Relaxed structures from a DFT study of an adatom of Ni on free-standing monolayer SnSe (puckered)

They can include metastable forms and reference structures, such as a clean host or a free molecule. Learned potentials proposed many of the starting structures, and made any amorphous part.

A slab (NiSe50Sn50), relaxed in r2SCAN+rVV10:
101
Lattice="20.8404 0 0 0 22.4615 0 0 0 19" pbc="T T F"
Sn 4.174 0.023 8.01
Sn 8.336 0.016 7.991
Sn 12.498 0.024 8.011
Sn 8.337 4.521 8.027
Sn 4.157 9.001 8.015
Sn 8.337 9.008 8.002
Sn 12.516 9.001 8.016
Sn 0 9.051 8.019
Sn 16.673 9.051 8.02
Sn 0.005 13.52 7.997
Sn 4.183 13.525 7.97
Sn 8.336 13.502 7.974
Sn 12.49 13.524 7.971
Sn 16.667 13.52 7.997
Sn 4.166 18.003 7.988
Sn 8.337 18.004 7.969
Sn 12.507 18.004 7.988
Sn 16.674 18.012 8.002
Sn 20.838 18.012 8.001
Sn 0.007 0.046 8.054
Sn 16.665 0.046 8.054
Sn 4.156 4.525 8.057
Sn 12.518 4.524 8.059
Se 18.757 2.527 8.239
Sn 16.709 4.506 8.238
Sn 20.805 4.505 8.23
Se 6.245 11.639 8.237
Se 10.427 11.639 8.237
Se 2.095 11.661 8.247
Se 14.577 11.66 8.248
Se 2.071 16.139 8.247
Se 6.25 16.13 8.229
Se 10.423 16.13 8.23
Se 14.601 16.14 8.248
Se 6.265 20.604 8.233
Se 10.407 20.604 8.233
Se 2.093 2.644 8.323
Se 14.58 2.644 8.325
Se 6.248 2.666 8.289
Se 10.425 2.665 8.29
Se 2.055 7.149 8.308
Se 14.617 7.149 8.31
Se 6.25 7.151 8.285
Se 10.423 7.151 8.286
Se 18.757 7.209 8.332
Se 18.756 11.647 8.273
Se 18.756 16.14 8.257
Se 2.096 20.614 8.276
Se 14.576 20.614 8.277
Se 18.756 20.649 8.297
Se 4.173 13.903 10.638
Se 8.336 13.883 10.639
Se 12.5 13.903 10.639
Se 8.336 18.357 10.634
Se 0.047 0.38 10.744
Se 4.216 0.359 10.672
Se 8.336 0.384 10.663
Se 12.456 0.357 10.673
Se 16.628 0.38 10.744
Se 4.164 4.939 10.723
Se 8.336 4.908 10.693
Se 12.508 4.939 10.725
Se 4.169 9.415 10.677
Se 8.336 9.422 10.664
Se 12.503 9.416 10.678
Se 16.65 9.45 10.694
Se 0.025 9.452 10.692
Se 0.002 13.897 10.664
Se 16.671 13.897 10.664
Se 0.002 18.371 10.672
Se 4.18 18.358 10.658
Se 12.493 18.358 10.659
Se 16.671 18.371 10.673
Sn 18.757 2.122 10.911
Sn 6.257 2.241 10.947
Sn 10.415 2.24 10.948
Se 0.167 4.789 10.911
Se 16.497 4.785 10.92
Sn 2.123 11.325 10.915
Sn 6.262 11.289 10.907
Sn 10.41 11.289 10.907
Sn 14.551 11.324 10.916
Sn 18.757 11.325 10.94
Sn 2.094 15.766 10.913
Sn 6.265 15.771 10.896
Sn 10.407 15.77 10.897
Sn 14.579 15.766 10.913
Sn 18.757 15.767 10.922
Sn 2.105 20.226 10.935
Sn 6.256 20.241 10.905
Sn 10.416 20.242 10.905
Sn 14.568 20.227 10.936
Sn 2.112 2.273 10.995
Sn 14.561 2.272 10.997
Ni 18.75 4.638 11.029
Sn 6.267 6.776 10.954
Sn 10.405 6.776 10.955
Sn 2.131 6.869 10.981
Sn 14.54 6.869 10.984
Sn 18.758 7.117 11.031
Sn 18.757 20.222 10.954

A slab (NiSe50Sn50), relaxed in rev-vdW-DF2:
101
Lattice="21.3365 0 0 0 21.9672 0 0 0 19" pbc="T T F"
Sn 12.755 13.286 7.729
Sn 8.508 0.104 7.81
Sn 12.787 0.08 7.793
Sn 17.061 0.065 7.815
Sn 17.098 4.443 7.841
Sn 8.498 4.465 7.839
Sn 12.801 4.491 7.812
Sn 8.493 8.844 7.8
Sn 0.024 8.901 7.839
Sn 12.786 8.858 7.779
Sn 17.044 8.943 7.77
Sn 0.016 13.281 7.804
Sn 4.282 13.269 7.787
Sn 8.521 13.251 7.767
Sn 17.056 13.287 7.771
Se 10.65 15.719 7.848
Sn 0.008 17.669 7.813
Sn 4.269 17.675 7.815
Sn 8.517 17.675 7.765
Sn 12.784 17.663 7.755
Sn 17.07 17.66 7.779
Sn 0.024 0.092 7.88
Sn 4.234 0.132 7.886
Se 19.183 2.38 7.924
Se 10.678 2.552 7.927
Se 14.954 2.555 7.935
Sn 4.158 4.454 7.948
Se 10.664 6.926 7.911
Se 14.979 6.931 7.886
Sn 4.214 8.814 7.857
Se 2.165 11.342 7.934
Se 6.395 11.313 7.891
Se 10.685 11.299 7.87
Se 19.221 11.341 7.907
Se 14.916 11.359 7.861
Se 2.14 15.73 7.912
Se 6.423 15.712 7.896
Se 14.957 15.726 7.866
Se 19.221 15.722 7.902
Se 6.399 20.13 7.896
Se 10.675 20.121 7.887
Se 14.91 20.08 7.888
Se 6.385 2.533 7.985
Se 6.386 6.911 7.978
Se 19.203 7.046 7.976
Se 2.168 20.089 7.964
Se 19.215 20.123 7.956
Se 2.087 6.885 8.08
Se 2.045 2.57 8.155
Sn 21.084 4.523 8.435
Se 12.787 13.551 10.44
Se 8.573 0.326 10.53
Se 12.809 0.34 10.508
Se 17.133 4.712 10.544
Se 12.829 4.777 10.521
Se 12.835 9.114 10.495
Se 8.554 9.15 10.509
Se 17.01 9.234 10.491
Se 0.007 13.533 10.519
Se 4.288 13.54 10.505
Se 8.559 13.498 10.48
Se 17.065 13.531 10.486
Se 0.005 17.896 10.534
Se 4.302 17.891 10.534
Se 8.558 17.908 10.475
Se 12.785 17.874 10.471
Se 17.063 17.894 10.499
Se 16.973 0.248 10.55
Se 0.043 0.276 10.623
Se 4.353 0.266 10.595
Sn 19.17 2.021 10.65
Sn 10.683 2.282 10.636
Sn 14.926 2.287 10.649
Se 8.552 4.734 10.551
Sn 10.666 6.68 10.628
Sn 14.919 6.79 10.593
Se 0.021 9.181 10.56
Se 4.303 9.166 10.556
Sn 2.182 11.126 10.645
Sn 6.424 11.097 10.61
Sn 10.652 11.083 10.583
Sn 14.872 11.162 10.578
Sn 19.195 11.171 10.618
Sn 2.147 15.477 10.623
Sn 6.428 15.467 10.606
Sn 10.643 15.503 10.567
Sn 14.898 15.479 10.579
Sn 19.192 15.473 10.614
Sn 10.657 19.84 10.599
Sn 14.909 19.83 10.597
Sn 6.388 19.892 10.614
Sn 6.414 2.244 10.692
Ni 19.483 4.542 10.694
Se 4.289 4.745 10.659
Sn 6.415 6.661 10.694
Sn 19.164 7.069 10.711
Sn 2.158 19.818 10.667
Sn 19.187 19.8 10.659
Sn 2.209 6.758 10.811
Sn 2.113 2.25 10.851
Se 0.314 4.648 11.271

A slab (NiSe50Sn50, charge -1, net moment 1 μB), relaxed in r2SCAN+rVV10:
101
Lattice="20.8404 0 0 0 22.4615 0 0 0 19" pbc="T T F"
Se 18.633 20.586 7.029
Sn 16.547 0.016 7.057
Sn 12.416 0.057 7.257
Sn 12.442 4.571 7.313
Sn 16.673 4.572 7.309
Sn 12.48 9.032 7.339
Sn 16.724 8.965 7.339
Sn 12.529 13.492 7.304
Sn 16.701 13.494 7.299
Sn 8.336 17.958 7.338
Sn 12.501 17.956 7.263
Sn 16.701 18.058 7.27
Sn 8.262 0.02 7.436
Se 18.739 2.669 7.382
Sn 8.228 4.546 7.449
Sn 0.023 8.972 7.442
Sn 8.262 9.015 7.402
Sn 0.006 13.542 7.405
Sn 8.315 13.514 7.362
Sn 4.139 13.551 7.45
Sn 0.057 18.1 7.422
Se 14.489 20.628 7.435
Se 14.545 2.718 7.471
Sn 4.116 9.01 7.485
Se 10.438 11.628 7.55
Se 14.627 11.62 7.535
Se 14.607 16.138 7.527
Sn 4.175 18.067 7.495
Sn 20.72 0.103 7.563
Se 10.355 2.712 7.607
Sn 0.088 4.357 7.553
Se 10.369 7.17 7.614
Se 14.597 7.158 7.572
Se 18.788 11.652 7.614
Se 6.257 16.111 7.592
Se 10.431 16.08 7.552
Se 18.787 16.22 7.577
Se 10.375 20.638 7.574
Sn 4.051 0.002 7.656
Sn 3.967 4.295 7.683
Se 6.188 7.137 7.698
Se 18.81 7.086 7.663
Se 2.069 11.67 7.691
Se 6.201 11.668 7.667
Se 2.075 16.192 7.697
Se 6.193 2.638 7.835
Se 2.082 7.132 7.784
Se 6.238 20.603 7.76
Se 2.004 20.696 8.123
Se 1.955 2.385 8.323
Se 16.571 0.347 9.739
Sn 18.808 20.521 9.675
Se 12.482 0.442 9.916
Se 16.673 13.907 9.948
Se 12.536 18.369 9.917
Se 16.739 18.575 9.93
Sn 18.852 1.905 9.987
Se 12.51 4.92 9.98
Se 16.662 4.853 9.987
Se 12.514 9.415 9.988
Se 16.679 9.395 9.987
Se 8.379 13.86 10.005
Se 12.563 13.874 9.968
Se 8.439 18.294 10.002
Se 8.395 0.405 10.099
Sn 14.582 2.291 10.119
Se 8.338 4.951 10.101
Se 4.151 9.439 10.141
Se 8.331 9.441 10.054
Se 20.815 9.417 10.096
Se 20.799 13.947 10.064
Se 4.13 13.957 10.115
Se 4.331 18.215 10.143
Se 20.651 18.484 10.088
Sn 14.573 20.316 10.124
Ni 20.422 22.415 10.092
Se 20.784 4.856 10.192
Sn 14.627 6.754 10.237
Sn 10.423 11.32 10.223
Sn 14.6 11.27 10.209
Sn 10.435 15.719 10.226
Sn 14.61 15.776 10.18
Sn 18.724 15.83 10.244
Sn 10.467 20.207 10.231
Se 4.347 0.291 10.331
Sn 10.436 2.311 10.266
Se 4.167 4.95 10.264
Sn 18.731 6.706 10.337
Sn 10.436 6.801 10.278
Sn 6.251 11.306 10.331
Sn 18.731 11.276 10.281
Sn 2.05 15.807 10.346
Sn 6.224 15.846 10.284
Sn 2.008 6.735 10.449
Sn 6.236 6.813 10.368
Sn 2.05 11.285 10.352
Sn 6.318 20.113 10.404
Sn 6.337 2.225 10.491
Sn 1.989 20.204 10.798
Sn 2.337 2.072 11.047
Se 0.792 0.062 11.971

A slab (NiSe50Sn50, charge -1, net moment 1 μB), relaxed in rev-vdW-DF2:
101
Lattice="21.3365 0 0 0 21.9672 0 0 0 19" pbc="T T F"
Se 19.181 2.549 7.046
Sn 17.028 0.074 7.064
Se 19.166 20.096 7.066
Sn 12.767 0.098 7.217
Se 14.894 2.561 7.239
Sn 0.027 4.412 7.188
Sn 12.757 4.502 7.217
Sn 17.061 4.487 7.155
Sn 17.071 8.876 7.234
Sn 4.174 0.069 7.31
Sn 8.482 0.078 7.308
Se 10.636 2.555 7.33
Sn 4.16 4.385 7.33
Sn 8.47 4.483 7.279
Se 10.632 6.944 7.345
Se 14.947 6.934 7.292
Se 19.201 6.941 7.311
Sn 4.239 8.867 7.322
Sn 8.491 8.883 7.303
Sn 12.777 8.889 7.268
Sn 21.328 8.87 7.272
Se 14.941 11.344 7.346
Sn 0 13.302 7.319
Sn 4.245 13.295 7.34
Sn 8.527 13.264 7.322
Sn 12.82 13.293 7.288
Sn 17.07 13.295 7.275
Se 14.94 15.73 7.332
Sn 0.015 17.713 7.303
Sn 8.522 17.667 7.31
Sn 12.789 17.656 7.273
Sn 17.11 17.723 7.274
Se 14.909 20.114 7.279
Se 2.084 2.451 7.39
Se 6.361 2.523 7.391
Se 2.122 6.927 7.364
Se 6.364 6.924 7.388
Se 2.126 11.344 7.398
Se 6.376 11.336 7.398
Se 10.692 11.299 7.352
Se 19.217 11.35 7.353
Se 2.143 15.741 7.438
Se 6.415 15.698 7.399
Se 10.662 15.72 7.366
Se 19.215 15.748 7.37
Sn 4.276 17.685 7.425
Se 6.382 20.094 7.427
Se 10.644 20.115 7.358
Sn 21.262 0.138 7.531
Se 2.03 20.19 7.563
Sn 19.339 2.04 9.728
Se 17.039 0.372 9.784
Sn 19.396 20.192 9.787
Se 12.788 0.365 9.921
Se 17.111 4.646 9.877
Se 12.805 4.747 9.931
Se 21.268 4.684 9.914
Se 17.061 9.134 9.946
Se 4.244 0.3 10.018
Se 8.531 0.355 10.013
Sn 10.653 2.298 10.044
Sn 14.93 2.312 9.95
Se 4.22 4.695 10.038
Se 8.514 4.74 9.986
Sn 14.983 6.635 9.994
Sn 19.195 6.611 10.022
Se 4.246 9.126 10.033
Se 8.529 9.135 10.011
Se 12.83 9.099 9.97
Se 21.315 9.127 9.985
Se 8.6 13.468 10.014
Se 12.837 13.539 9.992
Se 21.321 13.546 10.029
Se 17.071 13.55 9.979
Sn 14.999 15.556 10.045
Se 8.572 17.909 10.022
Se 12.823 17.936 9.981
Se 17.104 17.985 9.973
Se 21.248 17.982 10.013
Sn 14.967 19.874 10.004
Ni 21.078 0.244 10.087
Sn 6.33 2.269 10.103
Sn 2.064 6.597 10.07
Sn 6.322 6.634 10.097
Sn 10.648 6.685 10.054
Sn 2.101 11.066 10.108
Sn 6.391 11.062 10.108
Sn 10.67 11.089 10.069
Sn 14.93 11.067 10.06
Sn 19.184 11.068 10.062
Se 4.236 13.541 10.056
Sn 10.687 15.43 10.083
Sn 2.107 15.48 10.145
Sn 6.372 15.495 10.133
Sn 19.183 15.534 10.086
Se 4.44 17.764 10.126
Sn 6.423 19.822 10.144
Sn 10.682 19.878 10.072
Sn 1.886 1.951 10.251
Sn 2.116 19.828 10.33
Se 0.858 21.692 11.954

A slab (NiSe50Sn50, charge -2), relaxed in rev-vdW-DF2:
101
Lattice="21.3365 0 0 0 21.9672 0 0 0 19" pbc="T T F"
Se 19.192 19.489 7.657
Sn 17.049 17.58 7.977
Sn 21.333 17.58 7.974
Sn 4.121 0.046 8.277
Sn 12.924 0.047 8.279
Sn 8.523 0.087 8.279
Sn 8.524 4.446 8.303
Sn 4.206 4.459 8.323
Sn 12.839 4.461 8.324
Sn 0.056 4.628 8.33
Sn 16.987 4.63 8.329
Sn 0.014 8.923 8.331
Sn 4.337 8.91 8.334
Sn 8.524 8.901 8.341
Sn 12.708 8.912 8.334
Sn 17.03 8.924 8.331
Sn 0.021 13.246 8.254
Sn 17.025 13.248 8.253
Sn 4.279 13.308 8.299
Sn 8.522 13.307 8.316
Sn 12.765 13.308 8.299
Se 2.235 15.567 8.322
Se 14.814 15.569 8.32
Se 19.192 15.6 8.254
Se 6.391 15.724 8.344
Se 10.659 15.725 8.344
Sn 4.168 17.73 8.283
Sn 8.522 17.652 8.256
Sn 12.875 17.729 8.282
Se 6.361 20.125 8.336
Se 10.688 20.125 8.336
Se 6.373 2.522 8.375
Se 10.677 2.521 8.375
Se 6.405 6.921 8.427
Se 10.644 6.922 8.427
Se 2.167 6.981 8.411
Se 14.88 6.982 8.413
Se 19.192 6.992 8.428
Se 2.15 11.302 8.394
Se 6.433 11.303 8.42
Se 10.615 11.303 8.42
Se 14.898 11.303 8.393
Se 19.192 11.305 8.363
Se 2.042 20.068 8.38
Se 15.009 20.071 8.38
Se 2.058 2.564 8.46
Se 14.989 2.565 8.46
Se 19.19 2.797 8.451
Sn 17.533 0.169 8.576
Sn 20.849 0.167 8.571
Sn 19.194 19.515 10.404
Ni 19.197 21.956 10.624
Se 0.039 17.809 10.733
Se 17.01 17.814 10.734
Se 4.221 0.298 10.984
Se 8.524 0.323 10.989
Se 12.827 0.3 10.986
Se 8.524 4.663 11.014
Se 0.035 4.831 11.049
Se 4.278 4.753 11.035
Se 12.77 4.754 11.036
Se 17.012 4.835 11.048
Se 4.293 9.146 11.043
Se 12.754 9.149 11.044
Se 0.008 9.162 11.04
Se 17.041 9.164 11.04
Se 4.295 13.519 11.02
Se 8.525 13.534 11.021
Se 12.755 13.522 11.019
Se 17.053 13.499 10.961
Se 21.332 13.498 10.961
Sn 19.192 15.431 10.969
Sn 2.141 15.452 11.016
Sn 14.909 15.454 11.014
Se 4.279 17.886 10.994
Se 8.525 17.926 10.962
Se 12.772 17.889 10.994
Sn 6.363 19.859 11.042
Sn 10.682 19.859 11.042
Sn 6.364 2.248 11.071
Sn 10.679 2.249 11.072
Sn 6.43 6.676 11.122
Sn 10.613 6.675 11.123
Sn 2.202 6.753 11.123
Sn 14.843 6.756 11.124
Sn 19.192 6.753 11.132
Se 8.525 9.117 11.061
Sn 2.178 11.096 11.101
Sn 6.452 11.13 11.122
Sn 10.592 11.133 11.122
Sn 14.867 11.096 11.099
Sn 19.193 11.103 11.078
Sn 6.373 15.533 11.052
Sn 10.669 15.531 11.052
Sn 2.037 19.864 11.06
Sn 15.004 19.864 11.059
Sn 2.146 2.348 11.167
Sn 14.9 2.35 11.167
Sn 19.189 2.513 11.221
Se 0.097 0.365 11.341
Se 16.956 0.372 11.343
